DFT results

cubic Sr4SiAs4 in P-43n, #218 was studied in r2SCAN+rVV10, where its computed band gap equals 1.41 eV.

triclinic (Se4S2)(Se6)2 in P-1, #2 was studied in r²SCAN, where its computed band gap equals 1.66 eV.